First-principles data

amorphous indium-zinc oxide (2:1 In:Zn), O atom (bonded to 2 In and 2 Zn; 3.15 Å from the defect) at an O vacancy holding one H (charge -1; as H on metal; the missing O was bonded to 4 In; nearest metals In at 1.7 Å, In at 2.4 Å, In at 2.5 Å, In at 2.5 Å and Zn at 2.8 Å) by r2SCAN (remark: such values missed their lab check; a learned potential made the glass; it may ionize in a larger cell; metals trap two of the electrons, and in HSE06 such forms are almost never as stable as charge +1; includes a lasting rearrangement of the glass) => ¹⁷O quadrupolar coupling constant C_Q 1.19 MHz, quadrupole asymmetry parameter η 0.76
rutile tin dioxide (space group P4$_{2}$/mnm), manganese on the tin site ($\mathrm{Mn_{Sn}}$), neutral defect with 3 unpaired electrons, concentration 1 × 10²⁰ cm⁻³ by HSE06 (partly with r2SCAN force constants) + T-matrix and Boltzmann transport (remark: the same calculation in r2SCAN missed its lab check; leaves out scattering by the defect's spin or reorientation) => average inverse phonon lifetime due to defects at 1.5 THz 0.37 ns⁻¹, average inverse phonon lifetime due to defects at 2 THz 1.3 ns⁻¹, average inverse phonon lifetime due to defects at 3 THz 12 ns⁻¹, average inverse phonon lifetime due to defects at 4 THz 36 ns⁻¹, average inverse phonon lifetime due to defects at 6 THz 65 ns⁻¹, average inverse phonon lifetime due to defects at 8 THz 70 ns⁻¹
wurtzite AlN (space group P63mc), B on Al's site next to Hf on Al's site, charge -1, atom: B with 3 N at 1.66 to 1.67 Å, 1 Al at 2.32 Å and 1 Hf at 2.35 Å, part of the defect by r2SCAN (remark: the ground state's spin is unsure) => net Bader charge on B in the ground state 1.03 e
bare 2×2-reconstructed Si(111) containing adatoms and rest atoms, following bromine adsorption to 2.6 × 10¹⁴ cm⁻², reaction 1/2 Br2(g) → Br(surface), periodic surface cell, 1.53 nm² in area by RPBE//r2SCAN+rVV10 (remark: r2SCAN+rVV10 missed its lab check on metals) => cumulative average reaction energy up to this coverage, starting from zero -1.97 eV, coverage-averaged reaction energy, 1.3 nm⁻² → this coverage -2.03 eV
monoclinic hafnium oxide (space group P2$_{1}$/c), nitrogen-vacancy pair ($\mathrm{N_{O}}$–$\mathrm{V_{O}}$), on O bonded to 3 Hf at 2.08 Å on average and O bonded to 3 Hf at 2.08 Å on average, magnetization 0 μB per cell at charge +3 and 1 μB per cell at charge +2, not the lowest-energy form at charge +2 by HSE06 (remark: one charge is never the lowest (negative U); the host also self-traps holes; such energies were too low in their lab check) => classical (Franck-Condon) emission energy for radiative hole capture at charge +2 2.50 eV, E$_{opt}$ (vertical), hole photoionization to the valence band from charge +3 4.92 eV
amorphous In-Ga-Zn oxide (In:Ga:Zn = 5:1:3), O atom (bonded to 1 In, 1 Ga and 1 Zn; 3.56 Å from the defect) at an O vacancy (charge +2; the missing O was bonded to 2 In and 1 Ga; nearest metals In at 1.4 Å, In at 2.5 Å, Zn at 2.9 Å, Ga at 3.0 Å and Zn at 3.3 Å) by LAK on r2SCAN geometries (remark: such values missed their lab check; a learned potential made the glass; includes a lasting rearrangement of the glass) => ¹⁷O quadrupolar coupling constant C_Q 4.67 MHz
the reaction cyclo[CH(CH2CH3)CH2CH2CH2CH2]* → cyclo[C(CH2CH3)CH2CH2CH2CH2]* + H* on Al/Ru-terminated RuAl(110) by optB88-vdW//rev-vdW-DF2 (remark: not checked against measurements) => surface reaction energy ΔE, each adsorbate in its own cell 0.41 eV
Ta (space group P42/mnm), interstitial Li by PBEsol on r2SCAN geometries (remark: not checked against measurements) => dissolution energy of Li, referenced to bulk Li 3.02 eV
amorphous indium-zinc oxide (5:1 In:Zn), O atom (bonded to 4 In; 3.43 Å from the defect) at interstitial H (charge +1; as a hydroxyl; nearest metals In at 2.4 Å, In at 2.6 Å, Zn at 2.8 Å, In at 2.8 Å and In at 2.8 Å) by r2SCAN (remark: such values missed their lab check; a learned potential made the glass) => ¹⁷O quadrupolar coupling constant C_Q 3.40 MHz, quadrupole asymmetry parameter η 0.53
amorphous Ga$_{2}$O$_{3}$ (a-Ga$_{2}$O$_{3}$), O atom (bonded to 3 Ga; 3.30 Å from the defect) at interstitial H (charge -1; as a hydroxyl; nearest metals Ga at 2.3 Å, Ga at 2.5 Å, Ga at 2.7 Å, Ga at 2.8 Å and Ga at 3.0 Å) by r2SCAN (remark: not checked against measurements; a learned potential made the glass; metals trap two of the electrons; includes a lasting rearrangement of the glass; without the cell's charged background, about 0.2 eV higher per unit of positive charge; with the core hole its sign may differ) => initial-state O 1s core-level binding energy shift relative to the O average in the defect-free film -0.26 eV, O 1s binding energy shift in the initial-state approximation, relative to the same atom without the defect -0.36 eV
interstitial H in amorphous In-Zn oxide (In:Zn = 1:1), 162-atom sample no. 3 by HISS + transition-state theory with r2SCAN prefactors (remark: a learned potential made the glass; the activation energy is too high, to judge by measurements) => log10 of the frequency factor D$_{0}$ for diffusion in cm²/s, charge +1, 100–400 °C -0.6
AlF3, recoiling F atom, α-AlF3 structure, bonded to 2 Al, 176-atom cell at 0 K, kicked about 3° off [-1010], 78° from pointing at a bonded neighbour, on a line that passes 0.2 Å from the F atom 3.4 Å ahead by r2SCAN molecular dynamics => greatest distance of the primary recoil atom from its original site for an initial kinetic energy of 11.9 eV 2.05 Å, greatest distance of the primary recoil atom from its original site for an initial kinetic energy of 14.3 eV 2.16 Å, greatest distance of the primary recoil atom from its original site for an initial kinetic energy of 17.2 eV 2.61 Å, greatest distance of the primary recoil atom from its original site for an initial kinetic energy of 18.8 eV 2.98 Å, greatest distance of the primary recoil atom from its original site for an initial kinetic energy of 20.6 eV 3.58 Å
the (11-22)[1-100] symmetric tilt grain boundary in hcp Ru, pulled along its normal at 0 K with the lateral lattice held, 44-site bicrystal 4.7 Å across at its narrowest with boundaries 13 Å apart, 450 eV cutoff by RPBE (remark: not checked against measurements) => last normal stress before it first gives way 33.1 GPa
1 ML H on diamond(111), i.e. one H atom per top-layer C atom, etch step (*C)3CH + HF(g) → (*C)2CHF + *CH (HF breaking the C-C back bond), simulation box with 0.88 nm² in-plane area by r2SCAN+rVV10 (remark: charges from the smooth valence density) => overall Bader (AIM) charge on the atoms of gas-phase origin at the TS geometry -0.68 e, sum of the Bader charges of the atoms from the gas phase (products adsorbed) -0.70 e
Ta(CH$_{3}$)$_{2}$(NH$_{3}$)Cl$_{2}$* decomposition to Ta(CH$_{3}$)(NH$_{3}$)Cl$_{2}$* and CH$_{3}$* over the N-terminated (10$\bar{1}$1) facet of epsilon-TaN by rev-vdW-DF2 (remark: this method puts whole depositions too far uphill) => surface reaction energy ΔE, each adsorbate in its own cell -0.89 eV
V_Si near the interface of SiO$_{2}$ on the polar faces of 4H-SiC, model 4, 6.4 Å into the 4H-SiC from interface 2, the C face, (000-1), of 4H-SiC against SiO2, at a site bonded to 4 C, Fermi level at the VBM of 4H-SiC, against Si by HISS (remark: one site in one model; not checked against measurements) => formation energy, charge state -1 9.98 eV, formation energy, charge state -2 12.85 eV, formation energy, charge state -3 16.10 eV, formation energy, charge state -4 19.85 eV